Calculated properties

monoclinic Sc₁₂C₅S in C2/m, #12 / r2SCAN / C11 203 GPa / C12 51.4 GPa / C13 23.6 GPa / C22 203 GPa / C23 23.7 GPa / C33 156 GPa
Rb2NpS3 in C2/m / r2SCAN+rVV10 shifted to the HSE06 gap / n(589 nm, E ⊥ ab) 2.11 / n (E ∥ b, λ = 589 nm) 2.28 / refractive index along the a axis at 589 nm 2.36
hexagonal Zr₄SbN₂S in P6̄m2, #187 / r2SCAN / reflectivity (450 nm) 52 % / reflectivity (550 nm) 57 % / reflectivity (633 nm) 61 % / reflectivity (650 nm) 62 %
rhombohedral Rb₈IBr₄Cl₃ in R3̄m, #166 / r2SCAN / r2SCAN-calculated gap in the absence of spin-orbit effects 4.81 eV
trigonal Ca₃Au₄Zn₂Sn₂ in P3̄m1, #164 / r2SCAN / hyperbolic spectral bandwidth Δ(ħω) 0.00 eV / average interband contribution to Im(ε) in the 800–2500 nm range 22
tetragonal NbW₆Mo in P4/mmm, #123 / r2SCAN (remark: metallic, and in good metals electrons carry most of the heat) / Wiedemann–Franz electronic thermal conductivity at room temperature 120 W/m-K / B/G ratio 2.08 / longitudinal elastic wave velocity (vl) 5.38 km/s / transverse acoustic velocity 2.91 km/s / vm 3.25 km/s / Debye temperature TD 383 K / minimum phonon thermal conductivity 0.98 W/m-K
Sr3Mn2O7 in I4/mmm / r2SCAN+U / mean Bader basin volume V_Bader of Sr 15.4 Å^3 / mean Bader basin volume V_Bader of Mn 6.5 Å^3 / mean Bader basin volume V_Bader of O 12.2 Å^3
monoclinic Sr₂MgAg₂ in C2/m, #12 / r2SCAN / average Bader charge of Sr 1.27 e / average Bader charge of Mg 1.05 e / average Bader charge of Ag -1.79 e
monoclinic K₂TiSe₃ in C2/c, #15 / HSE06 / calculated minimum direct band gap 1.81 eV / calculated band gap in the presence of spin-orbit coupling 1.75 eV
Rb3In3SnO8 in R-3m / r2SCAN / n(Sn 5s) per atom summed over filled states 0.7 / centroid of the occupied Sn 5s PDOS (E_VBM = 0) -5.49 eV / n(Sn 5p) per atom summed over filled states 0.9 / centroid of the occupied Sn 5p PDOS (E_VBM = 0) -2.90 eV / n(O 2p) per atom summed over filled states 5.0 / centroid of the occupied O 2p PDOS (E_VBM = 0) -1.49 eV
triclinic In₂CrTiF₈ in P1̄, #2 / r2SCAN+U+rVV10 / C44 23.4 GPa / C55 54.2 GPa / C66 27.1 GPa / C14 -1.4 GPa / C15 -2.5 GPa / C16 3.0 GPa
SrMg3Al8 in P3m1 / r2SCAN / maximum ρλ over the transport axes 19.8 ×10⁻¹⁶ Ω m²
cubic Mg₃As₂ in Ia3̄, #206 / r2SCAN+SOC / valence-band ΔSO 0.27 eV / magnitude of the valence-band spin splitting 0.00 meV / valence-band spin-splitting coefficient α 0.00 eV Å / spin splitting ΔCB 0.00 meV / linear spin-splitting coefficient of the conduction band 0.00 eV Å
tetragonal LaPtAl₅ in P4/mmm, #123 / r2SCAN (remark: metallic, and in good metals electrons carry most of the heat) / B/G ratio 1.48 / longitudinal elastic wave velocity (vl) 5.52 km/s / transverse acoustic velocity 3.29 km/s / vm 3.65 km/s / Debye temperature TD 403 K / minimum phonon thermal conductivity 0.93 W/m-K
monoclinic Tl₈Se₃Br₂ in C2/m, #12 / r2SCAN+rVV10 / mean Bader basin volume V_Bader of Tl 33.8 Å^3 / mean Bader basin volume V_Bader of Se 31.8 Å^3 / mean Bader basin volume V_Bader of Br 34.7 Å^3
Cs2Rb2ZnAs2 in R-3m / r2SCAN+rVV10 shifted to the HSE06 gap / calculated optical absorption onset relative to Eg 0.85 eV / energy at which direct absorption first reaches 10 per micrometre 2.44 eV / direct-transition absorption coefficient α(589 nm) 0.92 per μm / η_max of an ideal 0.5 μm thick solar cell (direct transitions only) 11.9 %